First-principles data

We ran LDA on hexagonal Ti₅Co intermetallic (space group P6₃/mmc, #194) and found that its N(E) within ~0.4 eV of EF is 1.219 states/eV per atom.
When the Ca_Pt defect in rhombohedral platinum telluride (PtTe) (space group R3̄m, #166) (7.14% Ca-doped) is calculated with r²SCAN+rVV10, the N(E) within ~0.4 eV of EF is 0.504 states/eV per atom.
When hexagonal Co₆BGe₂ (space group P6̄2m, #189) is calculated with HSE06 (remark: doubtful: the cells may be in different spin or electronic states, so their differences needn't come from the stated change), the N(E) within ~0.4 eV of EF is 0.283 states/eV per atom and the degree of spin polarisation around EF is -46.75 %.
When a neutral Ni interstitial in Pd3NiSe4 (space group P42/m) (32-atom cell) is calculated with rVV10 (remark: doubtful: the average over energy may be far from the value at the Fermi level itself, and can even change the other way), the N(E) within ~0.4 eV of EF is 0.443 states/eV per atom.
We ran r2SCAN on Ti substituting for Co in CaCo4Cu3O12 (space group Im-3) (1 in 8) and found that its N(E) within ~0.4 eV of EF is 0.297 states/eV per atom, its degree of spin polarisation around EF is 11.68 %, its net spin magnetisation per cell is 7 Bohr magnetons and its largest atomic spin magnetic moment is 1.864 Bohr magnetons.
When the Ga_Al⁰ defect in tetragonal CoGa₄Al intermetallic (space group I4/mcm, #140) (24-atom host supercell) is calculated with r²SCAN-L, the N(E) within ~0.4 eV of EF is 0.382 states/eV per atom.
When Na substituting for Ca in Ca2Pt3CuGa4 (space group P-4m2) (1 in 8) is calculated with PBEsol, the N(E) within ~0.4 eV of EF is 0.457 states/eV per atom.
We ran r2SCAN on the Al_Si defect (site 1 of 3) in monoclinic zirconium cobalt silicide (Zr₂Co₃Si₅) (space group C2/c, #15) (1 out of 20) and found that its N(E) within ~0.4 eV of EF is 0.321 states/eV per atom, its degree of spin polarisation around EF is 0.67 %, its net spin magnetisation per cell is 1.273 Bohr magnetons and its largest atomic spin magnetic moment is 0.483 Bohr magnetons.
We ran HSE06 on a neutral N vacancy (5-fold site) in ScZr6N8 (space group Fm-3m) (30-atom cell) and found that its N(E) within ~0.4 eV of EF is 0.154 states/eV per atom.
When CoNiGe4 (space group Fmmm) is calculated with LDA, the N(E) within ~0.4 eV of EF is 0.399 states/eV per atom.
When 1T-SiTe₂ is calculated with PBEsol, the N(E) within ~0.4 eV of EF is 0.452 states/eV per atom.
When the Ca_La defect (17-fold site) in monoclinic La₃Ru₂Zn₉ intermetallic (space group C2/m, #12) (1 out of 6) is calculated with PBEsol, the N(E) within ~0.4 eV of EF is 0.628 states/eV per atom.
We ran PBEsol on trigonal LaSc₃Al₈ intermetallic (space group P3m1, #156) and found that its N(E) within ~0.4 eV of EF is 0.586 states/eV per atom.
We ran LDA on the Au_Pd defect in orthorhombic Mg₂YPd intermetallic (space group Cmcm, #63) (1 out of 6) and found that its N(E) within ~0.4 eV of EF is 0.584 states/eV per atom.
When the Ge_As defect in monoclinic Sc₃AsS₂ (space group C2/m, #12) (1 out of 5) is calculated with HSE06, the N(E) within ~0.4 eV of EF is 0.342 states/eV per atom.
When monoclinic Au₂Ir₂RhRu₃Mg₈ (space group Pm, #6) is calculated with r2SCAN (remark: doubtful: the average over energy may be far from the value at the Fermi level itself, and can even change the other way), the N(E) within ~0.4 eV of EF is 0.746 states/eV per atom.
We ran vdW-DF-cx on hexagonal chromium vanadium tungsten nitride (CrV₂WN₄) (space group P6̄m2, #187) and found that its N(E) within ~0.4 eV of EF is 0.509 states/eV per atom.
We ran r²SCAN+SOC on tetragonal yttrium palladium telluride (YPd₅Te) (space group P4/mmm, #123) and found that its N(E) within ~0.4 eV of EF is 0.351 states/eV per atom.
When the Ga_Al defect (next to 2 Co, 2 Ni and 4 Pt) in monoclinic CoPt₃Ni₂Al₆ intermetallic (space group C2/m, #12) (1 out of 12) is calculated with BEEF-vdW (remark: not the ground state), the N(E) within ~0.4 eV of EF is 0.412 states/eV per atom, the degree of spin polarisation around EF is -13.33 %, the net spin magnetisation per cell is 2.333 Bohr magnetons and the largest atomic spin magnetic moment is 1.001 Bohr magnetons.
We ran AM05 on the Pb_Mg defect in cubic MgCu₅ intermetallic (space group F4̄3m, #216) (1 out of 4) and found that its N(E) within ~0.4 eV of EF is 0.348 states/eV per atom.
When tetragonal cobalt nickel antimonide (CoNi₂Sb) (space group P4/mmm, #123) is calculated with HSE06, the N(E) within ~0.4 eV of EF is 0.498 states/eV per atom.
We ran r2SCAN on monoclinic Ag₁₀Te₄SeS (space group C2, #5) and found that its N(E) within ~0.4 eV of EF is 0.380 states/eV per atom and its mixing energy relative to Ag₅Te₂Se and Ag₅Te₂S in the C2/c structure is -0.112 meV/atom.
When monoclinic Hf₂STe₃ (space group C2/m, #12) is calculated with rev-vdW-DF2, the N(E) within ~0.4 eV of EF is 0.230 states/eV per atom.
We ran r2SCAN on Sr substituting for Ba (site 1 of 2) in Ba4La3YTe8 (space group R-3m) (1 in 8) and found that its N(E) within ~0.4 eV of EF is 0.524 states/eV per atom.